Calculated properties

We ran PBE0-D3(BJ) on the gas-phase reaction GaMe2(OEt) → GaHMe2 + MeCHO and found that its imaginary frequency of the transition state (absolute value) is 366 1/cm, its internuclear distance of the partially broken C-H bond in the activated complex is 1.858 Å, its internuclear distance of the partially broken Ga-O bond in the activated complex is 2.111 Å and its d(Ga-H) of the forming bond in the transition state is 1.655 Å.

When the reaction CO* → C* + O* on Si-terminated C54-TiSi2(111) is calculated with optB88-vdW//rev-vdW-DF2 (remark: not checked against measurements; the surface itself rearranges), the Δ_rE for separately adsorbed species is -1.07 eV.

We ran DFT (LDA) on a 5-layer stack of MoS2 in AbA BcB AbA BaB AbA stacking (sites lettered from the bottom, anions in capitals) (remark: not checked against measurements) and found that its energy of the valence band top measured from the vacuum level above is -5.396 eV and its conduction-band minimum (CBM) measured from the upper-surface vacuum level is -4.610 eV.

When an O atom (bonded to 1 Ga and 2 Zn; 2.91 Å from the defect) at interstitial H (charge +1; as a hydroxyl; nearest metals Ga at 2.5 Å, Ga at 2.6 Å, In at 2.6 Å, Ga at 2.9 Å and Zn at 3.1 Å) in amorphous-phase InGaZnO4 is calculated with LAK on r2SCAN geometries (remark: such values missed their lab check; a learned potential made the glass), the electric quadrupole coupling constant C_Q of the O-17 nucleus is 4.72 MHz.